First-principles data

Q: What does r²SCAN give for an O atom (bonded to 2 In, 1 Ga and 1 Zn; 3.21 Å from the defect) at an O vacancy holding one H (charge -1; as H on metal; the missing O was bonded to 1 In and 2 Ga; nearest metals Ga at 2.0 Å, In at 2.1 Å, Ga at 2.2 Å, Ga at 2.6 Å and Ga at 3.4 Å) in amorphous In-Ga-Zn oxide (In:Ga:Zn = 2:3:1) (remark: not checked against measurements; a learned potential made the glass; it may ionize in a larger cell; metals trap two of the electrons, and in HSE06 such forms are almost never as stable as charge +1; without the cell's charged background, about 0.2 eV higher per unit of positive charge; with the core hole its sign may differ)?
A: The initial-state O 1s binding-energy shift (relative to its element's mean in the defect-free film) is 0.30 eV and the initial-state O 1s binding-energy shift (relative to the same atom without the defect) is -0.25 eV.

Task: estimate the r²SCAN result for an O atom (neighbours Ga at 1.85 Å (which has 4 O), Ga at 1.88 Å (4 O), Zn at 1.94 Å (4 O)) in amorphous gallium-zinc oxide (1:1 Ga:Zn) (defect-free, melt-quenched sample 1) (remark: not checked against measurements; a learned potential made the glass).
Answer: initial-state O 1s binding-energy shift (relative to its element's mean in the defect-free film) 0.11 eV

Task: estimate the r²SCAN result for an O atom (neighbours In at 2.12 Å (which has 4 O), In at 2.16 Å (5 O), In at 2.19 Å (5 O), In at 2.55 Å (5 O); 2.62 Å from the defect) at interstitial H (charge -1; as H on metal; nearest metals In at 1.8 Å, In at 2.0 Å, In at 2.8 Å, In at 3.2 Å and In at 3.3 Å) in amorphous In₂O₃ (a-In₂O₃) (remark: not checked against measurements; a learned potential made the glass; usually not the lowest form at this charge; without the cell's charged background, about 0.2 eV higher per unit of positive charge; with the core hole its sign may differ).
Answer: initial-state O 1s binding-energy shift (relative to its element's mean in the defect-free film) -0.11 eV and initial-state O 1s binding-energy shift (relative to the same atom without the defect) -0.56 eV

Q: What does r²SCAN give for an O atom (bonded to 1 In and 2 Ga; 3.01 Å from the defect) at interstitial H (charge +1; as a hydroxyl; nearest metals Ga at 2.4 Å, Zn at 2.7 Å, Zn at 2.8 Å, Zn at 2.9 Å and Ga at 3.0 Å) in a-In–Ga–Zn–O with cation ratio In:Ga:Zn = 3:1:1 (remark: not checked against measurements; a learned potential made the glass; without the cell's charged background, about 0.2 eV higher per unit of positive charge; with the core hole its sign may differ)?
A: The initial-state O 1s binding-energy shift (relative to its element's mean in the defect-free film) is 0.57 eV and the initial-state O 1s binding-energy shift (relative to the same atom without the defect) is 0.13 eV.

Task: estimate the r²SCAN result for an O atom (bonded to 2 In and 1 Zn; 3.76 Å from the defect) at interstitial H (charge +1; as a hydroxyl; nearest metals Ga at 2.3 Å, Zn at 2.4 Å, Ga at 2.7 Å, Zn at 2.9 Å and Ga at 3.6 Å) in a-In–Ga–Zn–O with cation ratio In:Ga:Zn = 1:1:2 (remark: not checked against measurements; a learned potential made the glass; without the cell's charged background, about 0.2 eV higher per unit of positive charge; with the core hole its sign may differ).
Answer: initial-state O 1s binding-energy shift (relative to its element's mean in the defect-free film) -0.97 eV and initial-state O 1s binding-energy shift (relative to the same atom without the defect) -0.13 eV

Q: What does r²SCAN give for an O atom (bonded to 1 In and 2 Ga; 3.88 Å from the defect) at interstitial H (charge -1; as a hydroxyl; nearest metals In at 2.6 Å, In at 2.7 Å, In at 2.9 Å, Ga at 3.1 Å and In at 3.3 Å) in low-density a-InGaZnO₄ (ρ = 5.53 g/cm³) (remark: not checked against measurements; a learned potential made the glass; metals trap two of the electrons, and in HSE06 such forms are almost never as stable as charge +1; without the cell's charged background, about 0.2 eV higher per unit of positive charge; with the core hole its sign may differ)?
A: The initial-state O 1s binding-energy shift (relative to its element's mean in the defect-free film) is 0.07 eV and the initial-state O 1s binding-energy shift (relative to the same atom without the defect) is -0.02 eV.

Q: What does r²SCAN give for an O atom (bonded to 2 In and 2 Zn; 3.69 Å from the defect) at an O vacancy (charge +2; the missing O was bonded to 2 In, 1 Ga and 1 Zn; nearest metals In at 2.1 Å, In at 2.3 Å, Ga at 2.4 Å, Zn at 2.9 Å and Ga at 3.3 Å) in a-In–Ga–Zn–O with cation ratio In:Ga:Zn = 3:1:2 (remark: not checked against measurements; a learned potential made the glass; includes a lasting rearrangement of the glass; without the cell's charged background, about 0.2 eV higher per unit of positive charge; with the core hole its sign may differ)?
A: The initial-state O 1s binding-energy shift (relative to its element's mean in the defect-free film) is 0.04 eV and the initial-state O 1s binding-energy shift (relative to the same atom without the defect) is -0.34 eV.

Task: estimate the r²SCAN result for an O atom (bonded to 1 In and 2 Ga; 2.95 Å from the defect) at an O vacancy holding one H (charge -1; as H on metal; the missing O was bonded to 2 In, 1 Ga and 1 Zn; nearest metals Ga at 1.8 Å, In at 1.9 Å, Zn at 2.6 Å, In at 3.0 Å and Ga at 3.6 Å) in a-In–Ga–Zn–O with cation ratio In:Ga:Zn = 1:3:2 (remark: not checked against measurements; a learned potential made the glass; it may ionize in a larger cell; metals trap two of the electrons, and in HSE06 such forms are almost never as stable as charge +1; without the cell's charged background, about 0.2 eV higher per unit of positive charge; with the core hole its sign may differ).
Answer: initial-state O 1s binding-energy shift (relative to its element's mean in the defect-free film) 0.21 eV and initial-state O 1s binding-energy shift (relative to the same atom without the defect) 0.04 eV

Task: estimate the r²SCAN result for an O atom (bonded to 1 In and 2 Ga; 3.76 Å from the defect) at interstitial H (charge +1; as a hydroxyl; nearest metals Ga at 2.3 Å, In at 2.5 Å, In at 2.5 Å, Ga at 2.7 Å and Ga at 2.9 Å) in amorphous indium-gallium oxide (1:2 In:Ga) (remark: not checked against measurements; a learned potential made the glass; without the cell's charged background, about 0.2 eV higher per unit of positive charge; with the core hole its sign may differ).
Answer: initial-state O 1s binding-energy shift (relative to its element's mean in the defect-free film) 0.36 eV and initial-state O 1s binding-energy shift (relative to the same atom without the defect) -0.02 eV

Task: estimate the r²SCAN result for an O atom (bonded to 2 In and 1 Ga; 3.14 Å from the defect) at an O vacancy holding one H (charge -1; as H on metal; the missing O was bonded to 1 In, 1 Ga and 2 Zn; nearest metals Zn at 1.6 Å, In at 2.0 Å, In at 2.2 Å, Zn at 2.3 Å and Ga at 3.0 Å) in a-In–Ga–Zn–O with cation ratio In:Ga:Zn = 4:2:3 (remark: not checked against measurements; a learned potential made the glass; it may ionize in a larger cell; metals trap two of the electrons, and in HSE06 such forms are almost never as stable as charge +1; without the cell's charged background, about 0.2 eV higher per unit of positive charge; with the core hole its sign may differ).
Answer: initial-state O 1s binding-energy shift (relative to its element's mean in the defect-free film) -0.27 eV and initial-state O 1s binding-energy shift (relative to the same atom without the defect) 0.10 eV

Task: estimate the r²SCAN result for an O atom (neighbours Zn at 1.88 Å (which has 3 O), Zn at 1.94 Å (4 O), In at 2.03 Å (6 O); 3.02 Å from the defect) at an O vacancy (charge 0; the missing O was bonded to 1 In and 3 Zn; nearest metals Zn at 1.5 Å, Zn at 1.6 Å, In at 2.0 Å, Zn at 3.1 Å and Ga at 3.6 Å) in a-In–Ga–Zn–O with cation ratio In:Ga:Zn = 2:1:2 (remark: not checked against measurements; a learned potential made the glass; with the core hole its sign may differ).
Answer: initial-state O 1s binding-energy shift (relative to its element's mean in the defect-free film) -0.51 eV and initial-state O 1s binding-energy shift (relative to the same atom without the defect) -0.54 eV

Q: What does r²SCAN give for an O atom (bonded to 1 In, 1 Ga and 1 Zn; 3.05 Å from the defect) at an O vacancy (charge 0; the missing O was bonded to 1 In, 2 Ga and 1 Zn; nearest metals Ga at 1.5 Å, In at 1.9 Å, Zn at 2.0 Å, Ga at 2.4 Å and In at 3.2 Å) in a-In–Ga–Zn–O with cation ratio In:Ga:Zn = 2:1:3 (remark: not checked against measurements; a learned potential made the glass; with the core hole its sign may differ)?
A: The initial-state O 1s binding-energy shift (relative to its element's mean in the defect-free film) is -0.11 eV and the initial-state O 1s binding-energy shift (relative to the same atom without the defect) is -0.30 eV.

Task: estimate the r²SCAN result for an O atom (bonded to 4 In; 2.81 Å from the defect) at interstitial H (charge -1; as H on metal; nearest metals In at 1.8 Å, Ga at 2.0 Å, Ga at 2.6 Å, Zn at 2.8 Å and In at 3.4 Å) in a-In–Ga–Zn–O with cation ratio In:Ga:Zn = 5:1:3 (remark: not checked against measurements; a learned potential made the glass; usually not the lowest form at this charge; without the cell's charged background, about 0.2 eV higher per unit of positive charge; with the core hole its sign may differ).
Answer: initial-state O 1s binding-energy shift (relative to its element's mean in the defect-free film) 0.07 eV and initial-state O 1s binding-energy shift (relative to the same atom without the defect) -0.17 eV

Q: What does r²SCAN give for an O atom (bonded to 3 Ga; 2.68 Å from the defect) at an O vacancy (charge +2; the missing O was bonded to 3 Ga; nearest metals Ga at 2.2 Å, Ga at 2.3 Å, Ga at 2.7 Å, Ga at 3.3 Å and Ga at 3.8 Å) in amorphous Ga₂O₃ (a-Ga₂O₃) (remark: not checked against measurements; a learned potential made the glass; without the cell's charged background, about 0.2 eV higher per unit of positive charge; with the core hole its sign may differ)?
A: The initial-state O 1s binding-energy shift (relative to its element's mean in the defect-free film) is 0.56 eV and the initial-state O 1s binding-energy shift (relative to the same atom without the defect) is 0.30 eV.

Task: estimate the r²SCAN result for an O atom (bonded to 4 In; 2.63 Å from the defect) at interstitial H (charge +1; as a hydroxyl; nearest metals In at 2.5 Å, In at 2.7 Å, In at 2.7 Å, In at 2.7 Å and Zn at 2.7 Å) in a-In–Ga–Zn–O with cation ratio In:Ga:Zn = 2:2:1 (remark: not checked against measurements; a learned potential made the glass; includes a lasting rearrangement of the glass; without the cell's charged background, about 0.2 eV higher per unit of positive charge; with the core hole its sign may differ).
Answer: initial-state O 1s binding-energy shift (relative to its element's mean in the defect-free film) 0.46 eV and initial-state O 1s binding-energy shift (relative to the same atom without the defect) 0.17 eV

Q: What does r²SCAN give for an O atom (bonded to 4 Zn; 3.29 Å from the defect) at interstitial H (charge +1; as a hydroxyl; nearest metals Zn at 2.5 Å, Zn at 2.5 Å, Zn at 2.6 Å, Zn at 2.7 Å and Ga at 3.2 Å) in amorphous In-Ga-Zn oxide (In:Ga:Zn = 1:1:4) (remark: not checked against measurements; a learned potential made the glass; without the cell's charged background, about 0.2 eV higher per unit of positive charge; with the core hole its sign may differ)?
A: The initial-state O 1s binding-energy shift (relative to its element's mean in the defect-free film) is 0.12 eV and the initial-state O 1s binding-energy shift (relative to the same atom without the defect) is 0.12 eV.

Task: estimate the r²SCAN result for an O atom (bonded to 3 In and 1 Ga; 3.26 Å from the defect) at interstitial H (charge +1; as a hydroxyl; nearest metals In at 2.6 Å, In at 2.6 Å, Ga at 2.8 Å, In at 2.8 Å and In at 3.2 Å) in amorphous indium-gallium oxide (3:1 In:Ga) (remark: not checked against measurements; a learned potential made the glass; includes a lasting rearrangement of the glass; without the cell's charged background, about 0.2 eV higher per unit of positive charge; with the core hole its sign may differ).
Answer: initial-state O 1s binding-energy shift (relative to its element's mean in the defect-free film) -0.11 eV and initial-state O 1s binding-energy shift (relative to the same atom without the defect) -0.16 eV

Q: What does r²SCAN give for an O atom (bonded to 4 Zn; 3.93 Å from the defect) at interstitial H (charge +1; as a hydroxyl; nearest metals Zn at 2.5 Å, Zn at 2.5 Å, Zn at 2.6 Å, Zn at 2.7 Å and Zn at 2.8 Å) in amorphous indium-zinc oxide (1:5 In:Zn) (remark: not checked against measurements; a learned potential made the glass; includes a lasting rearrangement of the glass; without the cell's charged background, about 0.2 eV higher per unit of positive charge; with the core hole its sign may differ)?
A: The initial-state O 1s binding-energy shift (relative to its element's mean in the defect-free film) is -0.53 eV and the initial-state O 1s binding-energy shift (relative to the same atom without the defect) is 0.01 eV.

Q: What does r²SCAN give for an O atom (bonded to 1 In and 2 Ga; 2.60 Å from the defect) at an O vacancy holding one H (charge -1; as H on metal; the missing O was bonded to 1 In, 1 Ga and 1 Zn; nearest metals In at 2.2 Å, In at 2.6 Å, Ga at 3.3 Å, Zn at 3.6 Å and Ga at 3.8 Å) in amorphous In-Ga-Zn oxide (In:Ga:Zn = 2:1:1) (remark: not checked against measurements; a learned potential made the glass; it may ionize in a larger cell; metals trap two of the electrons, and in HSE06 such forms are almost never as stable as charge +1; includes a lasting rearrangement of the glass; without the cell's charged background, about 0.2 eV higher per unit of positive charge; with the core hole its sign may differ)?
A: The initial-state O 1s binding-energy shift (relative to its element's mean in the defect-free film) is -0.37 eV and the initial-state O 1s binding-energy shift (relative to the same atom without the defect) is -0.67 eV.